Simulation summary

formula & space group & system & functional & result & experiment \\
\hline
intermetallic Mn$_5$FeCo$_4$ & P4/mmm & - & r2SCAN meta-GGA & density 7.92 g/cm³; energy above competing phases 166 meV/atom; cohesive energy 4.03 eV/atom; states at Fermi level 0.65 per eV per atom & - \\
In$_6$As$_{10}$O$_{23}$ & Cm & - & r2SCAN+rVV10 & density 5.58 g/cm³; energy above competing phases 50 meV/atom; cohesive energy 4.33 eV/atom & - \\
Y$_3$NiHfN$_5$ (yttrium nickel hafnium nitride) & P$\bar{1}$ & - & r2SCAN meta-GGA & density 7.49 g/cm³; energy above competing phases 9 meV/atom; cohesive energy 6.34 eV/atom & - \\
Ga$_2$Ge$_3$Bi$_5$ & P1 & - & r2SCAN+rVV10 & density 8.07 g/cm³; energy above competing phases 52 meV/atom; cohesive energy 3.05 eV/atom; states at Fermi level 0.15 per eV per atom & - \\
diiron trisulfide (Fe$_2$S$_3$) & Cc & - & r2SCAN meta-GGA & density 3.24 g/cm³; cohesive energy 4.11 eV/atom & Fe2S3 (phase not stated): density 4.3 g/cm³ (given as specific gravity) \\
vanadyl molybdate (VMoO$_5$) & Pmn2$_1$ & - & r2SCAN+rVV10 & density 4.20 g/cm³; energy above competing phases 34 meV/atom; cohesive energy 5.91 eV/atom & - \\
Ag2NbO3 & R-3 & - & r2SCAN meta-GGA & density 6.74 g/cm³; energy above competing phases 15 meV/atom; cohesive energy 5.18 eV/atom; states at Fermi level 0.04 per eV per atom & - \\
Y$_2$ZnAs$_2$Se & R3m & - & r2SCAN+rVV10 & density 5.24 g/cm³; cohesive energy 4.47 eV/atom & - \\
MgCoC (magnesium cobalt carbide) & P4/nmm & - & r2SCAN meta-GGA & density 4.31 g/cm³; energy above competing phases 282 meV/atom; cohesive energy 4.40 eV/atom; states at Fermi level 0.28 per eV per atom & - \\
intermetallic PaPt$_2$Sn & P6$_3$/mmc & - & DFT-LDA & density 15.58 g/cm³; energy above competing phases 30 meV/atom; states at Fermi level 1.18 per eV per atom & - \\
Co$_6$Pd$_3$C (cobalt palladium carbide) & P6$_3$/mmc & - & r2SCAN meta-GGA & density 9.35 g/cm³; energy above competing phases 411 meV/atom; cohesive energy 4.43 eV/atom; states at Fermi level 0.76 per eV per atom & - \\
ZrPdB & C2 & - & r2SCAN meta-GGA & density 8.47 g/cm³; energy above competing phases 121 meV/atom; cohesive energy 6.14 eV/atom; states at Fermi level 0.35 per eV per atom & - \\
PdHf$_2$O$_6$ (palladium hafnium oxide) & C2/c & - & r2SCAN meta-GGA & density 9.30 g/cm³; energy above competing phases 117 meV/atom; cohesive energy 6.33 eV/atom & - \\
Na$_4$Nd$_3$Bi$_3$O$_{10}$ (sodium neodymium bismuth oxide) & P$\bar{1}$ & no spin & r2SCAN+rVV10 & density 6.80 g/cm³ & - \\
CuZn$_2$(PO$_4$)$_2$ & I4cm & - & r2SCAN meta-GGA & density 3.56 g/cm³; energy above competing phases 40 meV/atom; cohesive energy 4.75 eV/atom & - \\
Cr$_2$Ru$_2$O$_{11}$ (chromium ruthenium oxide) & R$\bar{3}$c & - & r2SCAN+U+rVV10 & density 4.17 g/cm³; energy above competing phases 69 meV/atom & - \\
CaSn(CO$_3$)$_2$ & Pc & - & r2SCAN meta-GGA & density 3.51 g/cm³; cohesive energy 5.66 eV/atom & - \\
SrLa2MnO6 & P21/c & - & r2SCAN+U & density 6.24 g/cm³; energy above competing phases 43 meV/atom & - \\
Li$_5$(B$_2$H$_7$)$_2$(BH$_4$)$_3$ & Cmmm & - & r2SCAN meta-GGA & density 0.66 g/cm³; energy above competing phases 32 meV/atom; cohesive energy 3.23 eV/atom & - \\
Ta$_6$Co$_6$Si (tantalum cobalt silicide) & R$\bar{3}$m & - & DFT (PBEsol) & density 14.12 g/cm³; states at Fermi level 0.83 per eV per atom & - \\
BaSnF6 & F-43m & - & r2SCAN meta-GGA & density 4.32 g/cm³; cohesive energy 4.56 eV/atom & - \\
YCu$_3$Ge$_2$ (yttrium copper germanide) & P6/mmm & - & r2SCAN meta-GGA & density 7.38 g/cm³; energy above competing phases 200 meV/atom; cohesive energy 4.19 eV/atom; states at Fermi level 0.33 per eV per atom & - \\
IrSbTe$_4$ & Pca2$_1$ & - & r2SCAN+rVV10 & density 8.37 g/cm³; energy above competing phases 60 meV/atom; cohesive energy 3.59 eV/atom; states at Fermi level 0.30 per eV per atom & - \\
intermetallic Mn$_6$Co$_3$Sn$_7$ & R$\bar{3}$m & - & r2SCAN meta-GGA & density 7.72 g/cm³; energy above competing phases 140 meV/atom; cohesive energy 3.51 eV/atom; states at Fermi level 0.47 per eV per atom & - \\
zirconium(IV) oxide (ZrO$_2$) & Pca2$_1$ & - & r2SCAN meta-GGA & density 5.99 g/cm³; energy above competing phases 17 meV/atom; cohesive energy 7.52 eV/atom & ZrO2 (phase not stated): density 5.75 g/cm³ (ceramic, listed as bulk density), cohesive energy 7.573 eV per atom (heats of formation) \\
NbGe2 & Fddd & no spin & r2SCAN meta-GGA & density 8.08 g/cm³; cohesive energy 5.02 eV/atom; states at Fermi level 0.334 per eV per atom & NbGe2 (CrSi2 type, P6222): density 8.2 g/cm³ (x-ray density) \\
La$_2$MgNiO$_5$ (lanthanum magnesium nickel oxide) & Pnma & - & r2SCAN+U & density 5.99 g/cm³; energy above competing phases 71 meV/atom & - \\
intermetallic Cu$_6$Sn & R$\bar{3}$m & - & r2SCAN meta-GGA & density 8.89 g/cm³; energy above competing phases 118 meV/atom; cohesive energy 3.69 eV/atom; states at Fermi level 0.20 per eV per atom & - \\
Nb$_2$VO$_5$ (niobium vanadium oxide) & Pca2$_1$ & - & r2SCAN+U & density 5.72 g/cm³; energy above competing phases -9 meV/atom & - \\
Hf$_2$TiN$_4$ (hafnium titanium nitride) & Pnma & - & r2SCAN meta-GGA & density 9.84 g/cm³; energy above competing phases 115 meV/atom; cohesive energy 6.93 eV/atom & - \\
NiIr2O6 & P321 & - & r2SCAN meta-GGA & density 10.00 g/cm³; energy above competing phases 61 meV/atom; cohesive energy 4.92 eV/atom; states at Fermi level 0.43 per eV per atom & - \\
GdCu3O3 & P2/c & - & r2SCAN+rVV10 & density 6.82 g/cm³; energy above competing phases 57 meV/atom; cohesive energy 5.25 eV/atom & - \\